DFT results

Formula	System	Method	Remark	Shortest In–O bond length [Å]	Maximum bond distance r_max(In–O) [Å]
pristine am-InGaZnO4 surface	surface In atom (bonded to 4 O; 4.2 Å below the adsorbate-free surface's top heavy atom) beside reacted F2 (split into F (on Ga and Zn) and F (on Zn)), coverage 0.86 per nm²	r2SCAN+rVV10	one small patch, and a learned potential made the glass; other products may be lower	2.04	2.09
fluorinated (111) face of bixbyite-structured In2O3 carrying 3.4 bridging fluorine atoms per square nanometer	surface In atom (bonded to 5 O; 1.2 Å below the surface's top heavy atom; one of 3 alike)	r2SCAN+rVV10	-	2.11	2.34